- Au (gold) in No. 225, Zr substituting for Au at the (111) coherent twin boundary, with respect to the same site in the bulk: RPBE on rescaled r2SCAN geometries (VASP) (remark: not checked against measurements) site energy (0.0 Å from the fault's middle, in hexagonal stacking) 0.035 eV, site energy (2.4 Å from the fault's middle, in cubic stacking) -0.005 eV